Simulation summary

β-Si3N4 in P63/m, interstitial H next to interstitial O, net spin 1 μB at charge -2 and 0 μB at charge -3, in a metastable form at charge -2 | r2SCAN + one-dimensional multiphonon theory with HSE06 coupling (remark: one charge is never the lowest (negative U); the pair isn't bound at some charges; the carrier changes its orbital on the way; the repulsion is overstated; such values missed their lab check badly, and real capture can be far faster) | σ_n(T = 300 K) for direct multiphonon capture of an electron at a defect of charge -2: 4e-22 cm²
Si, zinc–iron defect pair (Zn_Si–Fe_i), total spin moment of 4 μB in the 0 charge state and 3 μB in the -1 charge state | HISS + one-dimensional multiphonon theory with HSE06 coupling (remark: from an extrapolated curve; other routes probably dominate; such values missed their lab check badly, and real capture can be far faster) | σ_n(T = 300 K) for direct multiphonon capture of an electron at a defect of charge 0: 8.1e-19 cm²
α-quartz SiO2 in P3221, Ga on Si's site next to interstitial H, net spin 1 μB at charge -1 and 0 μB at charge -2, in a metastable form at charge -2 | r2SCAN + one-dimensional multiphonon theory with HSE06 coupling (remark: it has rearranged away from the named sites; one charge is never the lowest (negative U); the pair isn't bound at some charges; the repulsion is overstated; such values missed their lab check badly, and real capture can be far faster) | σ_n(T = 300 K) for direct multiphonon capture of an electron at a defect of charge -1: 1.7e-22 cm²
InGaZnO4 in P2/m, nitrogen interstitial (N_i), ordered-cation model, N↑ − N↓ equivalent to 0 μB at q = +3 and 1 μB at q = +2 | HSE06 + one-dimensional multiphonon theory (remark: an unsure charge correction; the repulsion is overstated; such values missed their lab check badly, and real capture can be far faster) | σ_p (direct multiphonon, 300 K, q = +2): 2.3e-22 cm² | σ_p (direct multiphonon, 150 K, q = +2): 2.9e-24 cm² | σ_p (direct multiphonon, 450 K, q = +2): 1.8e-21 cm² | nonradiative hole capture coefficient at 300 K, direct multiphonon emission, for a centre initially in charge state +2: 1.9e-15 cm³/s | activation energy of the hole capture cross section near 300 K for charge state +2: 0.14 eV